DFT (PBE) gives ZnMo3Ta3Ge in R3, No. 146 a length of lattice vector a of 7.163 Å, a cell parameter along the c axis of 8.758 Å, a calculated density of 12.40 g/cm3, a mean distance to the closest neighbouring atom of 2.587 Å, a min. Mo–1NN distance of 2.511 Å and a maximum distance from Mo to its first-shell neighbors of 3.117 Å.
DFT (PBEsol) gives TaAlS4 in Cmmm, No. 65 (+2% uniaxial strain along [100]) a length of lattice vector a of 8.170 Å, a cell parameter along the b axis of 8.460 Å, a cell parameter along the c axis of 3.418 Å, a calculated density of 4.725 g/cm3, a mean distance to the closest neighbouring atom of 2.373 Å and a min. S–1NN distance of 2.338 Å.
PBE+U gives GdBS3 in Pna21, No. 33 a length of lattice vector a of 7.304 Å, a cell parameter along the b axis of 6.159 Å and a cell parameter along the c axis of 8.810 Å.
DFT (r2SCAN) gives GaInSc2Se6 in R3, No. 146 a length of lattice vector a of 6.768 Å, a cell parameter along the c axis of 18.29 Å, a calculated density of 5.137 g/cm3, a mean distance to the closest neighbouring atom of 2.618 Å, a min. In–1NN distance of 2.668 Å and a maximum distance from In to its first-shell neighbors of 2.920 Å.
DFT (PBEsol) gives HgCd6PbSe8 in Pm, No. 6 (+1% biaxial strain in the (001) plane) a length of lattice vector a of 7.595 Å, a cell parameter along the b axis of 4.384 Å, a cell parameter along the c axis of 14.30 Å, a calculated density of 5.979 g/cm3, a mean distance to the closest neighbouring atom of 2.661 Å and a min. Se–1NN distance of 2.635 Å.
PBE+D3(BJ) predicts that TiSeTe in P-3m1, No. 164 (-1% biaxial strain in the (0001) plane) has a length of lattice vector a of 3.529 Å, a cell parameter along the c axis of 12.96 Å, a calculated density of 6.044 g/cm3, a mean distance to the closest neighbouring atom of 2.616 Å, a min. Te–1NN distance of 2.792 Å and a maximum distance from Te to its first-shell neighbors of 2.792 Å. Measurements on unstrained TiSeTe (CdI2 type, P-3m1) find a density of 5.79 g/cm³ (X-ray diffraction).
PBE+U gives W2CoTlO8 in P1, No. 1 a length of lattice vector a of 5.768 Å, a cell parameter along the b axis of 5.779 Å and a cell parameter along the c axis of 7.605 Å.
DFT (PBEsol) gives AgTi in P-6m2, No. 187 (at 7.5 GPa) a length of lattice vector a of 2.751 Å, a cell parameter along the c axis of 4.734 Å, a calculated density of 8.334 g/cm3, a mean distance to the closest neighbouring atom of 2.751 Å and an Ag-site bond length averaged over the 12 nearest neighbours of 2.801 Å.
DFT (r2SCAN) gives V2Ti3N5 in R-3m, No. 166 (+3% uniaxial strain along [0001]) a length of lattice vector a of 2.942 Å, a cell parameter along the c axis of 37.21 Å, a calculated density of 5.635 g/cm3, a mean distance to the closest neighbouring atom of 2.099 Å, a min. N–1NN distance of 2.092 Å and a maximum distance from N to its first-shell neighbors of 2.123 Å.
DFT (PBE) gives ErCoTl4 in Cmcm a length of lattice vector a of 4.076 Å, a cell parameter along the b axis of 17.44 Å and a cell parameter along the c axis of 8.453 Å.
PBE+U predicts that FeW4Hf3Gd6 in P63/mmc, No. 194 has a length of lattice vector a of 9.009 Å and a cell parameter along the c axis of 9.031 Å.
DFT (r2SCAN) predicts that MoTa2C3 in C2/m, No. 12 (-0.75% uniaxial strain along [001]) has a length of lattice vector a of 13.68 Å, a cell parameter along the b axis of 3.151 Å, a cell parameter along the c axis of 6.216 Å, a calculated density of 12.56 g/cm3, a mean distance to the closest neighbouring atom of 2.200 Å and a min. Ta–1NN distance of 2.187 Å.